{"formula": "polar o-phase (Pca21) ZrO2 (100) film with 6 layers of metal ions and vacuum on both sides", "case": "c as the polar axis, uptake of 2 NH3 per surface in a 26 Å² cell", "xc": "HSE06 on r²SCAN+rVV10 geometries", "remark": "not checked against measurements; sensitive to the arrangement of H", "absolute vacuum-level difference between the two surfaces [eV]": 0.00, "ΔIP vs. bare film (bulk VBM reference, mean of both surfaces) [eV]": -3.55}
{"formula": "CuAu-ordered GaAlAs2", "sg": "P-4m2", "case": "Cu on Al's site, an ordered alloy", "xc": "DFT-HSE06", "remark": "this charge state isn't settled", "closest copper–arsenic distance, charge state +1 [Å]": 2.35, "Cu off-site displacement, q = +1 [Å]": 0.05, "closest copper–arsenic distance, charge state 0 [Å]": 2.37, "Cu off-site displacement, q = 0 [Å]": 0.05, "closest copper–arsenic distance, charge state -1 [Å]": 2.38, "Cu off-site displacement, q = -1 [Å]": 0.03}
{"formula": "ion-pair process e⁻ + YCl3(AsH3) → [YCl3]⁻ + [AsH3]⁺ + e⁻ (gas phase)", "xc": "CCSD(T)//ωB97X-D3(BJ)", "remark": "not checked against measurements", "0 K thermochemical threshold energy [eV]": 8.87}
{"formula": "gas-phase reaction BMe2(OEt) → BMe(OEt) + Me", "xc": "a collision-limit estimate on r²SCAN-D4//PBE0-D3(BJ)", "remark": "not checked against measurements", "common logarithm of an upper bound on the high-pressure-limit rate constant in s⁻¹ at 200 °C": -24.8, "common logarithm of an upper bound on the high-pressure-limit rate constant in s⁻¹ at 300 °C": -17.2, "common logarithm of an upper bound on the high-pressure-limit rate constant in s⁻¹ at 400 °C": -11.8}
{"formula": "second transition state in the aqueous cleavage of the Si-O bond of Si(CH=CH2)(OH)2-OSiH3 (a cluster model of a low-k film or a silane's monolayer) by acid hydrolysis with H3O⁺", "case": "3 further explicit waters, etchant at 1 mol/L, associative path; at this point: Si-O breaks and H transfer", "xc": "ωB97M-V/SMD//B3LYP-D4", "remark": "a structure keeps a stray imaginary mode", "WBI(Si–O_leaving)": 0.30, "q_IAO(central Si) [e]": 1.78, "q_IAO(leaving O) [e]": -0.85}
{"formula": "gas-phase dissociative electron attachment e⁻ + Hf(CH2Ph)Cl3 → Hf(CH2Ph)Cl2⁻ (rearranged) + Cl", "xc": "ωB97M-V//ωB97X-D3(BJ)", "remark": "not checked against measurements", "0 K thermochemical threshold energy [eV]": 3.36}
{"formula": "bare TiN(100)", "case": "reaction HCOOH → CHO2* + H* (by C-H scission, on the surface's metal atoms), 1.16 nm² cell", "xc": "r²SCAN+rVV10", "Bader partial charge on the reacting Ti atom in the transition-state structure [e]": 1.88, "Bader partial charge on the reacting C atom in the transition-state structure [e]": 1.21, "Bader partial charge on the reacting H atom in the transition-state structure [e]": -0.33}
{"formula": "loss of a C atom from CNH2* to the Mo(111) surface, leaving NH2* + C*", "xc": "harmonic transition-state theory on optB88-vdW//rev-vdW-DF2", "remark": "the same calculation in rev-vdW-DF2 missed its lab check on barriers; a lower minimum than the products' lies just after the saddle", "log10 of the reverse rate constant in s⁻¹ at 300 °C, per site at unit coverages": -0.1}
{"formula": "single Al atom adsorbed at an A-type, square-microfaceted step of Cu(111)", "xc": "DFT-PBEsol", "remark": "the same calculation in r2SCAN+rVV10 missed its lab check on barriers", "upper-terrace diffusion barrier (hopping) [eV]": 0.042, "migration barrier along the step bottom, by hopping [eV]": 0.333, "step-descent barrier by hopping, from the upper step edge [eV]": 0.468, "additional step-edge barrier for hopping down, taken as descent saddle energy minus terrace saddle energy [eV]": 0.413, "exchange barrier for interlayer transport down the step, measured from the upper-edge site [eV]": 0.157, "ΔEES for the exchange mechanism, ETS(descent) − ETS(terrace) [eV]": 0.102}
{"formula": "SiI2N(C(CH3)(NCH3))(CH3)* → Me-amd* + SiI2* on the Co/Si-terminated CoSi(100) surface", "case": "Me-amd: N,N'-dimethylacetamidinate", "xc": "r²SCAN+rVV10//rev-vdW-DF2", "remark": "the same calculation in rev-vdW-DF2 missed its lab check; the slab's lower magnetic state isn't used; further bonds break past the saddle", "energy barrier for the surface reaction from the adsorbed initial state [eV]": 0.16}
{"formula": "α-Ti", "sg": "P63/mmc", "case": "Ti migration by the vacancy mechanism, path: a nearest-neighbour hop in the basal plane", "xc": "DFT-r2SCAN", "remark": "a loosely converged saddle; the same calculation in PBEsol missed its lab check", "ΔVm (> 0 if the migration barrier rises under compression) [Å³]": -0.2, "strain derivative of the migration barrier for biaxial strain in the (001) plane (tensile positive) [meV/%]": 12, "smallest signed change in migration barrier per unit tensile strain over all orientations, uniaxial stress along [100] [meV/%]": -52, "highest change in migration barrier per unit tensile strain over all orientations, uniaxial stress along [100] [meV/%]": 91}
{"formula": "SiGe etching by aqueous HF2⁻ plus NH4⁺ (cluster SiH2(GeH3)-GeH3, Si-Ge bond broken)", "case": "associative mechanism, 3 additional explicit waters, preformed etchant complex at 1 mol/L", "xc": "ωB97M-V/C-PCM//B3LYP-D4", "remark": "this method missed its lab check; no saddle was found, so a constrained structure stands in for it; in ωB97M-V/SMD it lies below a neighboring minimum, so is no barrier from that side", "Gibbs free energy change ΔG on going from the separated reactants to the second TS (Si–Ge scission) at 25 °C [kJ/mol]": 89.2}
{"formula": "reaction cyclo[C(CH2CH3)(SiH)CHCHCHCH]* → (EtCp)* + SiH* on Ni/Si-terminated NiSi(010) (axes b < a < c)", "xc": "RPBE//rev-vdW-DF2", "remark": "not checked against measurements", "reaction energy at infinite separation of the adsorbed species [eV]": -0.41}
{"formula": "Ru-Ti compound RuTi", "sg": "Pm-3m", "case": "W in solid solution, rich conditions defined by equilibrium with the elemental solids or by vacancy formation energies falling to zero, other intermetallic or compound phases disregarded", "xc": "RPBE on r²SCAN geometries", "remark": "the same calculation in r2SCAN missed its lab check; this route is in doubt", "equilibrium activation energy for diffusion by the Ru vacancy mechanism, relative to its most stable site (Ru-rich limit) [eV]": 7.65, "Q (V_Ru mechanism, equilibrium, Ti-rich, from the most stable site) [eV]": 5.04}
{"formula": "an extra Cs atom in amorphous SiO2", "case": "charge +1, mean over cells", "xc": "DFT-r2SCAN", "remark": "this method missed its lab check; a learned potential made the glass", "Em (10 Å, from lowest-energy site) [eV]": 1.88}
{"formula": "splitting of Ru(C2H5)Cl(CO)3* into RuCl(CO)3* and C2H5* on the RuAl(100) surface with aluminum as the outermost layer", "xc": "r²SCAN+rVV10//rev-vdW-DF2", "remark": "the same calculation in rev-vdW-DF2 missed its lab check", "energy barrier for the surface reaction from the adsorbed initial state [eV]": 0.61}